Crystal	Space group	Case	Method	Remark	Result
ordered Hf0.5Zr0.5O2	Pc	(C_O–W_Hf) defect complex, polar orthorhombic phase, Hf and Zr in alternate (001) planes, charge +1, spin 1/2, on the O site with 2 Hf and 1 Zr at a mean 2.11 Å, about C1 symmetry, nucleus: O with 1 W at 2.07 Å, 1 Hf at 2.08 Å and 1 Zr at 2.22 Å, 2.6 Å from the atom with the most spin	DFT-HSE06	this charge is never the stable one	¹⁷O isotropic hyperfine coupling constant -11.1 MHz; ¹⁷O dipolar hyperfine coupling T (A∥ = a_iso + 2T) -11.6 MHz; nuclear quadrupole coupling constant of ¹⁷O -3.03 MHz; electric field gradient asymmetry parameter 0.69; site spin magnetisation (Voronoi-cell integration) 0.067 electrons; Ns↑ − Ns↓ in the atom's PAW sphere 0.002 electrons
Si0.5Ge0.5(100)(2×1) with one Cl per dimer atom	-	etch step Cl(g) → Cl (on its neighbour Si), with none of the surface's bonds parted (the first reaction of Cl• near the Si-Si back bond of (*GeCl)(*Si)2SiCl), near the site: one Si atom starts bonded to Si at 2.35, Ge at 2.38, Ge at 2.40, Ge at 2.40 Å, 1.22 nm² cell	r2SCAN+rVV10	this method missed its lab check on barriers; another bond may react more easily; its electronic state is in doubt; one random arrangement of the alloy; semilocal DFT tends to lower or remove radicals' barriers; the etchant has already bound at the start; the saddle may be that of another motion	transition-state energy relative to the initial state of the path 0.00 eV
a-In-Zn-O (cation ratio In:Zn = 1:1)	-	O atom (bonded to 2 In and 2 Zn; 3.80 Å from the defect) at interstitial H (charge -1; as a hydroxyl; nearest metals Zn at 2.3 Å, In at 2.5 Å, Zn at 2.5 Å, Zn at 2.7 Å and In at 3.0 Å)	HSE06 on r2SCAN geometries	such values missed their lab check; a learned potential made the glass; it may ionize in a larger cell; metals trap two of the electrons, and in HSE06 such forms are almost never as stable as charge +1; includes a lasting rearrangement of the glass	¹⁷O NMR quadrupolar coupling parameter C_Q 2.26 MHz
reconstructed clean m-HfO2(001) surface, subsequently with O exchanged for 2 F (11.4 per nm²)	-	recoil ejection of HfF from the surface, outward normal kick, whole HfF moiety with shared ligands, anchored by 3 Hf-O, 3 Hf-F and 1 F-Hf bonds, Hf 1.41 Å below the highest atom, 1.06 nm² cell, 0 K	r2SCAN molecular dynamics	not checked against measurements	residual outward E_trans of escaped HfF4 (est., E_recoil = 32.31 eV) 10.90 eV
non-crystalline In–Ga–Zn oxide with [In]:[Ga]:[Zn] = 1:1:2	-	O atom (bonded to 4 Zn; 3.57 Å from the defect) at an O vacancy with one H 4.3 Å away (charge -1; as H on metal; the missing O was bonded to 2 In and 2 Zn; the metals nearest to the vacant site are In at 1.7 Å, Zn at 1.9 Å, Zn at 2.0 Å, Zn at 2.6 Å and Zn at 3.3 Å)	DFT-r2SCAN	not checked against measurements; a learned potential made the glass; it may ionize in a larger cell; metals trap two of the electrons, and in HSE06 such forms are almost never as stable as charge +1; includes a lasting rearrangement of the glass; without the cell's charged background, about 0.2 eV higher per unit of positive charge; with the core hole its sign may differ	ΔEB(O 1s, initial state) with respect to the pristine-film O average 0.19 eV; initial-state O 1s core-level binding energy shift relative to the same atom in the defect-free structure 0.33 eV
amorphous In-Zn oxide (In:Zn = 2:1)	-	O atom (bonded to 3 In and 1 Zn; 2.78 Å from the defect) at an O vacancy with one H 3.3 Å away (charge -1; as H on metal; the missing O was bonded to 3 In and 1 Zn; the metals nearest to the vacant site are In at 1.8 Å, In at 1.9 Å, In at 2.0 Å, In at 3.4 Å and In at 3.5 Å)	DFT-r2SCAN	such values missed their lab check; a learned potential made the glass; metals trap two of the electrons, and in HSE06 such forms are almost never as stable as charge +1	¹⁷O NMR quadrupolar coupling parameter C_Q 1.47 MHz; quadrupolar asymmetry parameter ηQ 0.65
reaction MoCpN(CO)* → MoCpN* + CO* on Mo(110) precovered with 10.7 O per nm²	-	1.12 nm² surface supercell	r2SCAN+rVV10//rev-vdW-DF2	the same calculation in rev-vdW-DF2 missed its lab check on clean surfaces' barriers; the layer rearranges into a higher form than its reference, and a lower one may exist; the layer has a lower arrangement that the search missed; the barrier may be far too high, as the path may not begin at the reactant's lowest pose	transition-state energy relative to the adsorbed reactant 1.62 eV
the reaction Zr(C2H5)Cp2Cl* + H* → ZrCp2Cl* + C2H6* on Al-terminated D023-ZrAl3(110)	-	-	r2SCAN+rVV10//rev-vdW-DF2	the same calculation in rev-vdW-DF2 missed its lab check; a lower minimum lies just before the saddle	Ea relative to separately adsorbed reactants 0.71 eV
α-quartz GeO2	P3_121	(N_O–H_i) defect complex, charge 0, C1 symmetry, local vibrational mode: the 3rd highest of 3, a bend or wag of H across its bond to N, in a phonon gap	PBEsol at r2SCAN's lattice	its lab check passed, but had no case like this	harmonic vibrational frequency 685 cm⁻¹
reaction MoH2(NH3)Cp2* → MoH(NH3)Cp2* + H* on Mo/N-terminated β-Mo2N(001)	-	-	r2SCAN+rVV10//rev-vdW-DF2	this method puts whole depositions too far uphill; an adsorbate's ring lies on the surface, and has nearly left its metal	ΔrE for separately adsorbed species 0.14 eV
a-In-Zn-O (cation ratio In:Zn = 1:5)	-	Zn atom (neighbours O at 1.96, 1.96, 2.02 and 2.04 Å; nearest metal Zn at 3.10 Å; 2.66 Å from the defect) at interstitial H (charge +1; as a hydroxyl; nearest metals Zn at 2.4 Å, Zn at 2.4 Å, Zn at 2.5 Å, Zn at 2.6 Å and Zn at 2.7 Å)	DFT-r2SCAN	not checked against measurements; a learned potential made the glass; includes a lasting rearrangement of the glass; without the cell's charged background, about 0.2 eV higher per unit of positive charge; with the core hole its sign may differ	ΔEB(Zn 1s, initial state) with respect to the pristine-film Zn average -0.40 eV; initial-state Zn 1s core-level binding energy shift relative to the same atom in the defect-free structure -0.29 eV
non-crystalline In–Ga–Zn oxide with [In]:[Ga]:[Zn] = 2:3:1	-	O atom (bonded to 2 Ga and 1 Zn at 1.84 to 1.90 Å), non-defective cell, melt-quench realization 5	HSE06 on r2SCAN geometries	such values missed their lab check; a learned potential made the glass	¹⁷O NMR quadrupolar coupling parameter C_Q 5.70 MHz
reaction Hf(CH3O)(MeCp)2(CH3)(NH2)* → Hf(CH3O)(MeCp)2(NH2)* + CH3* on Hf/N-terminated HfN(100)	-	-	r2SCAN+rVV10//rev-vdW-DF2	the same calculation in rev-vdW-DF2 missed its lab check; only an estimate, as no saddle converged	transition-state energy relative to the adsorbed reactant 1.01 eV
surface reaction Ti(C6H6)2* → Ti(C6H6)* + C6H6* over Si-terminated C54-phase TiSi2(111) pre-covered by 8.8 Cl atoms per square nanometre	-	1.82 nm² surface supercell	harmonic transition-state theory on optB88-vdW//rev-vdW-DF2	the same calculation in rev-vdW-DF2 missed its lab check on clean surfaces' barriers; the layer has a lower arrangement that the search missed; the barrier may be far too high, as the path may not begin at the reactant's lowest pose; the surface itself rearranges; the layer rearranges into a higher form than its reference, and a lower one may exist; may include a further rebuilding of the surface; any barrier to entering the layer is left out; DFT didn't follow the whole path; may be too fast, as any rise to the separated fragments isn't counted	log10 of the reactive sticking coefficient at 300 °C, neglecting site blocking by the layer 0.0
sulfur impurity diffusion along the Σ7 [-111](321) STGB of FCC rhodium	-	-	RPBE	the same calculation in r2SCAN missed its lab check	vacancy-mediated migration barrier of substitutional S on Rh sites along [-111], as an S–vacancy pair 0.88 eV; vacancy-mediated migration barrier of substitutional S on Rh sites along [1-45], as an S–vacancy pair 1.16 eV; sulfur interstitial or interstitialcy migration barrier in the [-111] direction 1.17 eV; sulfur interstitial or interstitialcy migration barrier in the [1-45] direction 1.62 eV
Ni2Si	Pnma	Co2Si prototype, b < a < c setting, [100] tensile loading, other stresses relaxed to zero	DFT-r2SCAN	-	transverse strain along [010] at 1% tensile strain -0.3 %; transverse strain along [010] at 2.5% tensile strain -0.8 %; transverse strain along [010] at 3.8% tensile strain -1.2 %; transverse strain along [010] at 4.4% tensile strain -1.4 %; transverse strain along [010] at 5% tensile strain -1.7 %; transverse strain along [010] at 6.2% tensile strain -2.1 %
GaN	-	(B_Ga–Fe_Ga) defect complex, total spin moment of 5 μB in the 0 charge state and 4 μB in the -1 charge state	DD-r2SCAN	-	ΔQ in the one-dimensional configuration coordinate diagram (0/-1) 1.01 amu^½ Å; maximum displacement of any atom between the q = 0 and q = -1 geometries 0.09 Å
amorphous In-Ga-Zn oxide (In:Ga:Zn = 1:3:2)	-	O atom (bonded to 1 In and 2 Zn at 1.83 to 2.08 Å), defect-free, quenched sample 8	HSE06 on r2SCAN geometries	such values missed their lab check; a learned potential made the glass	¹⁷O NMR quadrupolar coupling parameter C_Q 5.35 MHz
RuTi	Pm-3m	Rh diffusion via vacancies, Rh substituting for Ti together with an Ti vacancy as the initial state, whose lowest-energy solute-vacancy complex places Rh on an Ru site	DFT-r2SCAN	-	Bader charge on Rh in the most stable configuration -1.22 e; μ(Rh) in the lowest-energy state 0 μB; defect relaxation volume in the ground state -7.7 Å³; shortest Rh-Ti distance in the lowest-energy state 2.61 Å; shortest Rh-Ru distance in the lowest-energy state 2.70 Å
the product complex of the gas-phase abstraction Ga(CH3)3 + NH2 → Ga(CH2)(CH3)2 + NH3	-	doublet	PW6B95-D3(BJ)//ωB97X-D3(BJ)	not checked against measurements	H − H(separated reactants) at 298 K -90.4 kJ mol⁻¹
B-Nb2O5	C2/c	point defect N_O, 8f Wyckoff site, 2 Nb neighbours, mean distance 1.94 Å	r2SCAN with HSE06 band edges	an unsure finite-size correction; the host's gap is unsure; this method missed its lab check	E(7+/5+) - E_VBM 1.52 eV; E_CBM - E(7+/5+) 2.54 eV
(001) CuCl2	-	reaction Cu(CF3COO)* + Cl* → Cu vacancy + CuCl(CF3COO)(g) at a top Cu atom (originally bonded to 4 Cl), surface unit cell of 1.67 nm²	r2SCAN+rVV10	not checked against measurements; a lower magnetic state may exist	E_des of the etch product 3.07 eV
β-Ga2O3	C2/m	(In_Ga–V_Ga) defect complex, charge -2, spin 1/2, on the Ga site with 4 O at a mean 1.84 Å and the Ga site with 6 O at a mean 2.00 Å, about Cs symmetry, nucleus: Ga with 4 O at 1.83 to 1.87 Å, 4.29 Å from the atom with the most spin	DFT-HSE06	the isotropic part lacks core polarization	gallium-69 hyperfine parameter along the principal axis of weakest coupling -3.40 MHz; intermediate-magnitude principal value of the ⁶⁹Ga hyperfine tensor -4.51 MHz; ⁶⁹Ga A-tensor eigenvalue of largest magnitude -4.55 MHz
a 3-atom Mn cluster on bare RuO2(110)	-	lowest heaped or upright form	DFT-PBEsol	the slab's magnetism may be an artefact; its magnetic state differs between methods	minimum Mn-Mn interatomic distance in the cluster 2.21 Å; minimum distance to surface O atoms 1.80 Å; Q_Bader of the cluster 1.60 e; net spin magnetisation of the cluster by Hirshfeld partitioning 1.2 μB; cluster/support interaction energy with the isolated cluster kept at its adsorbed geometry (positive for attraction) 6.82 eV